{"compound": "gas-phase reaction NiCl2(thf) → NiCl2 + THF", "system": "thf: tetrahydrofuran", "method": "a collision-limit estimate on CCSD(T)//PBE0-D3(BJ)", "remark": "not checked against measurements; the program warned about an electronic state", "log10 of an upper bound on the high-pressure rate constant in s⁻¹ (200 °C)": 3.4, "log10 of an upper bound on the high-pressure rate constant in s⁻¹ (300 °C)": 5.8, "log10 of an upper bound on the high-pressure rate constant in s⁻¹ (400 °C)": 7.4}
{"compound": "the gas-phase reaction Y(nPr)Cl2 → YCl2 + nPr", "method": "a collision-limit estimate on CCSD(T)//PBE0-D3(BJ)", "remark": "not checked against measurements", "log10 of an upper bound on the high-pressure rate constant in s⁻¹ (200 °C)": -11.8, "log10 of an upper bound on the high-pressure rate constant in s⁻¹ (300 °C)": -6.4, "log10 of an upper bound on the high-pressure rate constant in s⁻¹ (400 °C)": -2.5}
{"compound": "gas-phase reaction NbF4(NEt2) → NbF4 + NEt2", "method": "a collision-limit estimate on r2SCAN-D4//PBE0-D3(BJ)", "remark": "not checked against measurements", "log10 of an upper bound on the high-pressure rate constant in s⁻¹ (200 °C)": -13.0, "log10 of an upper bound on the high-pressure rate constant in s⁻¹ (300 °C)": -7.3, "log10 of an upper bound on the high-pressure rate constant in s⁻¹ (400 °C)": -3.2}
{"compound": "gas-phase reaction [AlMeCl2]2 → 2 AlMeCl2", "method": "a collision-limit estimate on r2SCAN-D4//PBE0-D3(BJ)", "remark": "not checked against measurements", "log10 of an upper bound on the high-pressure rate constant in s⁻¹ (200 °C)": 4.4, "log10 of an upper bound on the high-pressure rate constant in s⁻¹ (300 °C)": 6.8, "log10 of an upper bound on the high-pressure rate constant in s⁻¹ (400 °C)": 8.5}
{"compound": "the gas-phase reaction AlMe(NH2)2 → AlMe(NH2) + NH2", "method": "a collision-limit estimate on ωB97M(2)//PBE0-D3(BJ)", "remark": "not checked against measurements", "log10 of an upper bound on the high-pressure rate constant in s⁻¹ (200 °C)": -31.6, "log10 of an upper bound on the high-pressure rate constant in s⁻¹ (300 °C)": -22.9, "log10 of an upper bound on the high-pressure rate constant in s⁻¹ (400 °C)": -16.8}
{"compound": "the gas-phase reaction InH2(NEt2) → InH2 + NEt2", "method": "a collision-limit estimate on CCSD(T)//PBE0-D3(BJ)", "remark": "not checked against measurements", "log10 of an upper bound on the high-pressure rate constant in s⁻¹ (200 °C)": -11.5, "log10 of an upper bound on the high-pressure rate constant in s⁻¹ (300 °C)": -6.3, "log10 of an upper bound on the high-pressure rate constant in s⁻¹ (400 °C)": -2.7}
{"compound": "gas-phase reaction HfCp2H2 → HfCp2H + H", "method": "a collision-limit estimate on ωB97M(2)//PBE0-D3(BJ)", "remark": "not checked against measurements", "log10 of an upper bound on the high-pressure rate constant in s⁻¹ (200 °C)": -17.7, "log10 of an upper bound on the high-pressure rate constant in s⁻¹ (300 °C)": -11.7, "log10 of an upper bound on the high-pressure rate constant in s⁻¹ (400 °C)": -7.5}
{"compound": "gas-phase reaction Pb(OEt)4 → Pb(OEt)3 + OEt", "method": "a collision-limit estimate on r2SCAN-D4//PBE0-D3(BJ)", "remark": "not checked against measurements", "log10 of an upper bound on the high-pressure rate constant in s⁻¹ (200 °C)": 4.4, "log10 of an upper bound on the high-pressure rate constant in s⁻¹ (300 °C)": 7.3, "log10 of an upper bound on the high-pressure rate constant in s⁻¹ (400 °C)": 9.4}